DFT results

r2SCAN+U run on CsFeO2 in P63mc finished: mass per unit volume = 4.55 g/cm³, energy above the lowest-energy combination of other phases = 21 meV per atom
PBEsol run on orthorhombic titanium nickel arsenide (TiNiAs) in Pnma finished: average volume per atom = 13.4 A^3/atom
PBEsol run on orthorhombic cesium copper oxide (Cs4Cu2O3) in Imm2 finished: net spin moment = 0.00 μB/atom
PBEsol run on monoclinic thallium gold telluride (Tl3Au4Te3) in P2_1/m finished: net spin moment = 0.00 μB/atom
r2SCAN run on orthorhombic rubidium silver fluoride (RbAg2F5) in Cmmm finished: formation enthalpy = -1.77 eV atom⁻¹
r2SCAN run on cubic intermetallic TiTa4W3 in Im-3m, treated as non-magnetic finished: formation enthalpy = -0.05 eV atom⁻¹
r2SCAN+U+V run on orthorhombic potassium manganese palladium fluoride (KMnPdF5) in Amm2, element: Pd finished: mean Hubbard parameter U from r2SCAN linear-response calculations = 4.95 eV, r2SCAN linear-response inter-site V averaged over the ligands = 1.34 eV
PBE run on U4Ru7As6 in Im-3m finished: mass per unit volume = 12.08 g/cm³, energy above the lowest-energy combination of other phases = -86 meV per atom, E_coh = 5.86 eV atom⁻¹, total DOS at the Fermi energy = 0.96 per eV per atom
r2SCAN run on rhombohedral Li2Hf2CN2 in R-3m finished: net spin moment = 0.00 μB/atom
r2SCAN+rVV10 run on CaHPO4·2H2O in Cc finished: calculated direct band gap = 6.16 eV
r2SCAN+U, with Eu²⁺ and U = 5 eV run on tetragonal EuB2S4 in I422 finished: lowest-lying empty 4f level position calculated with r2SCAN + Hubbard U = 10.3 eV, position of the highest occupied 4f level (r2SCAN+U) = -0.3 eV
r2SCAN run on Na2UF8 in I4/mmm finished: calculated direct band gap = 3.21 eV
PBE run on orthorhombic hafnium tantalum vanadium oxide (HfTa4VO3) in Pmmn finished: net spin moment = 0.00 μB/atom
PBEsol, harmonic run on Ca3AsCl3 in Pm-3m finished: lowest Γ-point optical phonon frequency (PBEsol, negative if imaginary) = 70 1/cm, highest Γ-point phonon frequency without LO-TO splitting (PBEsol) = 242 1/cm, PBEsol-calculated frequency of the lowest-lying cell-doubling phonon (negative for an unstable mode) = 55 1/cm, most negative phonon frequency (PBEsol, 0 if no imaginary modes) = 0 1/cm, maximum phonon frequency (PBEsol) = 294 1/cm, ⟨ω_ph⟩ from PBEsol = 149 1/cm
r2SCAN+rVV10 run on rhombohedral LuBN2 in R-3c finished: mass per unit volume = 8.57 g/cm³, energy above the lowest-energy combination of other phases = 82 meV per atom, E_coh = 6.82 eV atom⁻¹
r2SCAN run on orthorhombic InCr3Se2S4 in Imm2 finished: formation enthalpy = -0.93 eV atom⁻¹